1. ordered K₀.₅Na₂.₅H₂F (Cmmm, No. 65): HSE06 hybrid DFT (remark: doubtful: it includes the strain energy of another functional's geometry) energy of mixing from K3H2F and Na3H2F in the I4/mmm structure 32.45 meV/atom